Computed values

formula, symmetry, functional, remark, net magnetic moment μ [μB/atom]
Cs4MgIn2As4, Pccm, r2SCAN, -, 0.00
BaRh3O6, Cmcm, r2SCAN, the magnetic order is undecided, 0.00
MgTaON, P63mc, r2SCAN, -, 0.00
Ni4TiGeRe4Te2O28, P312, r²SCAN+U+rVV10, -, 0.00
TiAs2O7, C2, HSE06, -, 0.00
NbPtIn, F-43m, r2SCAN, -, 0.00
Cu4Mg8Al3SiSe16, Cmm2, r²SCANh, -, 0.00
Gd2CuO4, I4/mmm, r²SCAN+U+rVV10, -, 0.00
RhSn10Ge4SbO32, Cm, HSE06, -, 0.00
Mg13Al2O16, R-3m, r2SCAN, -, 0.00
ThNpO4, Fd-3m, r2SCAN, -, 0.50
Ta4Os4Ir4Zn3Al, P-43m, r2SCAN, -, 0.00
Hf5Co2Ni10, Imm2, r2SCAN, -, 0.16
ScIn2O2, R-3m, r2SCAN, -, 0.00
KBa2La2(BO3)3Te, C2221, r²SCAN+rVV10, -, 0.00
Nb3Os2Ir3, P42/n, r2SCAN, -, 0.00
V4WMo3O22, Cc, r2SCAN, -, 0.00
GeS2, P-4c2, r²SCAN+D4, -, 0.00
alpha-GaO(OH), Pnma, r2SCAN, -, 0.00
GdLuSiO5, P21/c, r2SCAN, the magnetic order is undecided, 0.00
LiAl3, P63/mmc, PBEsol, -, 0.00
Sr2AlVO6, Fm-3m, r2SCAN, -, 0.00
zinc-blende HgS, -, r2SCAN, -, 0.00
SrTi3O7, C2/c, r2SCAN, -, 0.00